With HSE06-D3(BJ)//r2SCAN+rVV10, we obtain for the ligand transfer F* + AlCl(CH3)2 → Cl* + AlF(CH3)2, which hands Cl to a top Hf atom (originally bonded to 5 F and 3 O; already with 1 Cl in place of as many F) on fluorinated m-HfO2(-111) with 18.3 F/nm² (periodic surface cell, 1.31 nm² in area) (remark: not checked against measurements; the starting surface has a lower form; the surface is metastable, as it has a lower form) an energy of the most stable bound state found, relative to the separated reactants of -2.04 eV.
Calculations on cleavage fracture on (10-11) planes in elemental magnesium (Mg) in No. 194 (cut across the 2.02 Å interlayer gap) with RPBE on rescaled r2SCAN geometries (remark: not checked against measurements) yield a relaxed W_sep (1×1 cell, total for the two surfaces) of 1.185 J/m^2, an unrelaxed cleavage energy (total for both faces) of 1.192 J/m^2 and a σ_max of the rigid traction–separation curve (estimated at the r²SCAN peak position) of 6.84 GPa.
With optB88-vdW//rev-vdW-DF2, we obtain for Ru(acac)3* → Ru(acac)2* + acac* on Al-precovered Ru(0001) (13.2 Al/nm²) (1.59 nm² cell, acac: acetylacetonate) (remark: the same calculation in rev-vdW-DF2 missed its lab check on clean surfaces' barriers; the surface itself rearranges; the search may have missed a lower arrangement of the layer; DFT didn't follow the whole path) an activation energy from the adsorbed reactant of 0.36 eV and a transition-state energy referenced to the vapour-phase reactant of -2.52 eV.
Calculations on H interstitial in an amorphous Sn-Zn mixed oxide (Sn:Zn = 1:1 by moles of metal) with DD-PBE0 (remark: a learned potential made the glass; not checked against measurements; leaves out levels buried in the valence band; some of its traps are shallow in r2SCAN, and may ionise in a larger cell) yield a σ over sites of the occupied KS defect-level energy (q = -1, OH beside two trapped electrons) of 0.46 eV.